- tetragonal AlPt6Ge [I-42m, tetragonal]: r²SCAN electronic DOS in a window of about ±0.2 eV centered on the Fermi energy 0.495 states/eV per atom
- orthorhombic Mo3Ta [Immm, orthorhombic], under +1.5% shear between [010] and [001]: r²SCAN electronic DOS in a window of about ±0.2 eV centered on the Fermi energy 0.440 states/eV per atom, mean Fermi velocity ⟨vF⟩ 7.584 10⁵ m/s, energy relative to the unstrained structure 1.704 meV/atom, shear stress τ 2.282 GPa
- rhombohedral Pt3Ca2Sb [R-3m, rhombohedral]: LDA (VWN) electronic DOS in a window of about ±0.2 eV centered on the Fermi energy 0.429 states/eV per atom
- tetragonal Si3C [P-4m2, tetragonal], biaxially strained by +0.8% in the (001) plane: r²SCAN electronic DOS in a window of about ±0.2 eV centered on the Fermi energy 0.073 states/eV per atom, energy relative to the unstrained structure 1.449 meV/atom, average in-plane normal stress (+ tensile, − compressive) 1.979 GPa
- SrCaAu2Ga2 [P-3m1], +1.5% uniaxial strain along [1-100], other dimensions held: HISS electronic DOS in a window of about ±0.2 eV centered on the Fermi energy 0.420 states/eV per atom, energy relative to the unstrained structure 1.760 meV/atom, stress along the uniaxial loading direction (positive for tension) 1.725 GPa
- rhombohedral Zr2MgN [R3m, rhombohedral]: LDA electronic DOS in a window of about ±0.2 eV centered on the Fermi energy 0.722 states/eV per atom, mean Fermi velocity ⟨vF⟩ 3.157 10⁵ m/s
- rhombohedral Rh4ZrMg3 [R-3m, rhombohedral]: SCAN electronic DOS in a window of about ±0.2 eV centered on the Fermi energy 0.388 states/eV per atom
- cubic Co2TiSi [Fm-3m, cubic]: SCAN electronic DOS in a window of about ±0.2 eV centered on the Fermi energy 0.211 states/eV per atom, mean Fermi velocity ⟨vF⟩ 4.349 10⁵ m/s, near-EF spin polarization 100 %, maximum local spin moment 1.150 μB
- orthorhombic VTi2Si3 [Amm2, orthorhombic], under 4 GPa: r2SCAN+D3(BJ)-ATM electronic DOS in a window of about ±0.2 eV centered on the Fermi energy 0.532 states/eV per atom
- YCo2Si2 [I4/mmm]: WC electronic DOS in a window of about ±0.2 eV centered on the Fermi energy 0.570 states/eV per atom
- La4Pd2Zn2BC [I4/mmm], +2.4% uniaxial strain along [100]: HSE06 electronic DOS in a window of about ±0.2 eV centered on the Fermi energy 0.472 states/eV per atom, energy relative to the unstrained structure 2.038 meV/atom, stress along the uniaxial loading direction (positive for tension) 1.196 GPa
- hexagonal AlGaAu2Zr2 [P-6m2, hexagonal]: HSE06 electronic DOS in a window of about ±0.2 eV centered on the Fermi energy 0.554 states/eV per atom
- tetragonal Au2Mg2Ca [I4/mmm, tetragonal]: AM05 electronic DOS in a window of about ±0.2 eV centered on the Fermi energy 0.445 states/eV per atom
- cubic AlTiSc2 [Fm-3m, cubic]: PBEsol+SOC electronic DOS in a window of about ±0.2 eV centered on the Fermi energy 1.090 states/eV per atom, maximum local spin moment 1.379 μB, largest orbital moment magnitude on any atom 0.018 μB
- WC-type MoC, biaxially strained by +1% in the (10-10) plane: sX-LDA electronic DOS in a window of about ±0.2 eV centered on the Fermi energy 0.180 states/eV per atom, mean Fermi velocity ⟨vF⟩ 6.155 10⁵ m/s
- monoclinic ZnNbI4 [C2/m, monoclinic]: HISS electronic DOS in a window of about ±0.2 eV centered on the Fermi energy 0.274 states/eV per atom